Computed values

Formula	Space group	System	Method	Remark	Result
HfTiCoNi	Amm2, #38	constrained to the HfZrCoNi lattice	HSE06	-	density of states within about 0.2 eV of the Fermi level 0.683 states/eV per atom; mean Fermi velocity 3.086 10⁵ m/s
Lu6Al2O	Fm-3m, #225	-	HSE03	-	density of states within about 0.2 eV of the Fermi level 0.721 states/eV per atom; shear modulus (Hill average) 46.18 GPa; Young's modulus (Hill average) 113.2 GPa; elastic constant C11 114.7 GPa; elastic constant C12 45.79 GPa; elastic constant C44 56.19 GPa
Ta5Cr	C2/m, #12	uniaxial [001] strain of -2%	HSEsol	-	density of states within about 0.2 eV of the Fermi level 0.878 states/eV per atom; energy relative to the unstrained cell 4.058 meV/atom; uniaxial stress, positive in tension -3.745 GPa
TaV2	Cmcm	-	r2SCAN	without LO-TO splitting	highest zone-center phonon frequency 258 cm⁻¹